Calculated properties

Calculations on Dy2CuB8O16 in No. 14 with r2SCAN+U (remark: 4f levels left out) yield a hull distance of 22 meV/atom, a density ρ of 4.59 g/cm³ and a total magnetization excluding 4f moments of 1 μB per formula unit. Calculations on BaNiC2 in No. 38 with DFT (r2SCAN) yield a hull distance of 51 meV/atom, an E_coh of 5.58 eV atom⁻¹ and a density ρ of 5.80 g/cm³.